Computed values

With r2SCAN+rVV10, we obtain for the reaction N-H* + MoOCl4 → N-MoOCl3* + HCl on Si(100)-(2×1) surface with one NH2 and one H per dimer and all NH2 groups aligned on one side of the row (1.18 nm² periodic slab model) (remark: this method missed its lab check on barriers; an electron probably moves on adsorption; the path was followed in a higher electronic state) an Ea from the adsorbed state of 0.76 eV. With r2SCAN+rVV10, we obtain for dicarbonyl(cyclopentadienyl)(ethyl)ruthenium adsorbed on a full inhibitor layer of acetic acid (bound by AcOH + OH* → C2H3O2* + H2O; 3.4 per nm²), less one molecule per cell, on amorphous SiO2 with 4.1 OH per nm² (1.45 nm² cell) (remark: one patch of a glass that a learned potential made; the slab has a lower form) a d(O_mol···C_inh), shortest of 2.86 angstrom, a precursor Ru height relative to the top of the undisturbed layer (highest heavy atom) of -0.1 angstrom and a Bader net charge of the adsorbate of 0.00 e. With transition-state theory on optB88-vdW//r2SCAN+rVV10, we obtain for bis(ethylcyclopentadienyl)ruthenium adsorbed on a full inhibitor layer of butanethiol (bound by BuSH → C4H9S* + ½ H2; 5.0 per nm²) on Mo(110) with a (2×1) overlayer of 0.5 ML O in threefold hollow sites (1.82 nm² periodic slab model) (remark: not checked against measurements; with estimated vibrations) an Arrhenius parameter Ea of molecular desorption at 250 °C of 0.92 eV, a log10 of the molecular desorption rate constant in s⁻¹ at 150 °C of 7.3, a log10 of the molecular desorption rate constant in s⁻¹ at 250 °C of 9.4 and a log10 of the molecular desorption rate constant in s⁻¹ at 350 °C of 10.8. With r2SCAN+rVV10, we obtain for the reaction O-H* + MoO2Cl2 → O-MoO2Cl* + HCl at a full inhibitor layer of pinacolborane (bound by HBpin + H* → BC6H12O2* + H2; 2.7 per nm²), less one molecule per cell, on amorphous Al2O3 with 7.2 OH/nm² (1.11 nm² periodic slab model) (remark: one patch of a glass that a learned potential made; the slab has a lower form) a r‡(H–Cl) for the reacting atoms of 1.49 angstrom, a r‡(Mo–O) for the reacting atoms of 1.92 angstrom, a r‡(O–H) for the reacting atoms of 1.31 angstrom and a r‡(Mo–Cl) for the reacting atoms of 2.84 angstrom.